{"compound": "InAl₃AsSb₃ (010)", "space_group": "Cm", "system": "t_film = 10.8 Å", "method": "optPBE-vdW", "electron affinity [eV]": 4.33}
{"compound": "Rb2LiLuCl6", "space_group": "Fm-3m", "system": "neutral Cl vacancy, 40-atom cell, from the pure elements", "method": "SevenNet-0 (machine-learned potential)", "defect formation energy [eV]": 2.63}
{"compound": "Ta₃Pd intermetallic", "space_group": "Pm3̄n", "system": "neutral Pd-on-Ta antisite (Pd_Ta), Pd-rich case, periodic cell with 32 atoms", "method": "vdW-DF-cx", "remark": "doubtful: it includes the strain energy of another functional's geometry", "defect formation energy [eV]": -0.26}
{"compound": "RbP₂H₃O₆", "space_group": "P1̄", "system": "Si on the P site (Si_P) (site 2 of 2), substituted fraction x = 1/4", "method": "r²SCAN", "lattice constant a [Å]": 7.291, "lattice constant b [Å]": 7.393, "lattice constant c [Å]": 7.565, "mean distance from the doped site to its 3 nearest neighbours [Å]": 1.597, "change in volume per atom [%]": 0.895}
{"compound": "Ta₃Ru₂Al intermetallic", "space_group": "P4/mmm", "system": "(110) surface plane, t_film = 6.3 Å", "method": "GGA-PBEsol", "density of states within about 0.2 eV of the Fermi level [states/eV per atom]": 0.737}
{"compound": "Cs2In2As2O", "space_group": "C2/m", "system": "(010) surface, 10.8 Å film", "method": "r2SCAN+rVV10+SOC", "calculated band gap [eV]": 1.11}
{"compound": "Cs₂K₄IBr₅", "space_group": "Cmmm", "method": "AM05", "remark": "doubtful: it includes the strain energy of another functional's geometry", "energy of formation [eV/atom]": -1.71}
{"compound": "Sc3AuAl2", "system": "(110) film, about 10 Å thick, with Zn for the outermost Al", "method": "GGA-PBEsol", "work function [eV]": 3.73}
{"compound": "CoPt₄Pd intermetallic", "space_group": "P4/mmm", "system": "(110) surface plane, t_film = 7.7 Å", "method": "WC", "net moment [μB/atom]": 0.51}
{"compound": "SnZnS2", "system": "sheet", "method": "HSE", "remark": "doubtful", "ionization energy [eV]": 6.39}
{"compound": "AgCuGa2TeSe3", "space_group": "P1", "method": "r²SCAN", "volume [Å³/atom]": 24.7}
{"compound": "BaSrGeS₄", "space_group": "P2₁/m", "method": "r²SCAN", "energy of formation [eV/atom]": -1.70}